Computed values

compound & symmetry & system & functional & result \\
\hline
Bi4MgO8 & P-1 & (010) surface, ending in half a plane of Bi over O, from the bulk band edges & r²SCAN & electron affinity 3.8 eV \\
TiNBr (titanium nitride bromide) & Pmmn & - & r2SCAN+rVV10 & exfoliation energy 15.9 meV/Å²; exfoliation energy 35 meV/atom; layer ionisation energy 6.57 eV; layer electron affinity 5.67 eV; layer thickness between outermost nuclei 5.47 Å \\
Lu2Ru0.75Ti1.25O7 & Fd-3m & random alloy & r²SCAN & volume 11 Å³ per atom \\
Ba2OTe & P4/nmm & Te vacancy & r2SCAN+rVV10 with HSE06 band edges & zero phonon line (hole capture at charge +1) 1.45 eV; relaxation energy (hole capture at charge +1) 0.48 eV; mean phonon energy (hole capture at charge +1) 23 meV; lower bound on the Huang Rhys factor (hole capture at charge +1) 20.6; classical barrier to nonradiative capture (hole capture at charge +1) 0.50 eV; emission peak if radiative (hole capture at charge +1) 0.98 eV \\